Calculated properties

SbTaO4 (Cmmm) / MACE-MPA-0+D3(BJ) (machine-learned potential) (remark: without LO-TO splitting) / highest optical phonon frequency at Γ: 685 1/cm
La2RuAlO6 (P4/mmm) / PET-OMat-S (machine-learned potential) (remark: without LO-TO splitting) / highest optical phonon frequency at Γ: 723 1/cm